DFT results

Formula	Space group	Theory	Result
AgAu5Ga2	Immm	DFT-r2SCAN	electrons per atom (filled shells, Ga 4p) 2.4; band centre from the Fermi level (filled shells, Ga 4p) -4.29 eV
La2Y2CBi2	I4/mmm	r²SCAN+rVV10	mean Bader basin volume (La) 27.0 Å³; mean Bader basin volume (Y) 16.2 Å³; mean Bader basin volume (C) 18.5 Å³; mean Bader basin volume (Bi) 46.9 Å³
I2Sr	Pnma	r²SCAN+rVV10	electron density of states mass 0.73 m_e; effective density of conduction states at 300 K 1.6e+19 per cm³; distance to the next conduction band 0.20 eV; hole mass 1.4 m_e; hole density of states mass 1.9 m_e; effective density of valence states at 300 K 6.4e+19 per cm³
IrNiScSn	F-43m	DFT-r2SCAN	reflectance (450 nm) 45 %; reflectance (550 nm) 40 %; reflectance (633 nm) 43 %; reflectance (650 nm) 44 %
FeO14P4V	P1	r²SCAN+U	mean Bader basin volume (Fe) 7.4 Å³; mean Bader basin volume (V) 6.1 Å³; mean Bader basin volume (P) 2.8 Å³; mean Bader basin volume (O) 15.7 Å³
Cd3F6S2Sn	C2/m	DFT-r2SCAN	electron mass (at 20° from [101]) 0.31 m_e; electron mass (along b) 0.32 m_e; electron mass (at 31° from [10−1]) 0.39 m_e
Pt9Sb2Zr	P4/mmm	DFT-r2SCAN	colour CIELAB (L*) 81; colour CIELAB (a*) -2; colour CIELAB (b*) -1; colour CIELAB (C*) 2
CuNi2Pt	I4/mmm	DFT-r2SCAN	bulk modulus 213 GPa